{"formula": "As3In4N", "sg": "#38", "xc": "r²SCAN", "lattice parameter a [angstrom]": 4.110, "lattice constant b [angstrom]": 8.280, "unit-cell edge length c [angstrom]": 11.68}
{"formula": "Fe-Co-Pt compound FeCoPt2", "sg": "#139", "xc": "r²SCAN", "lattice parameter a [angstrom]": 3.830, "unit-cell edge length c [angstrom]": 7.447}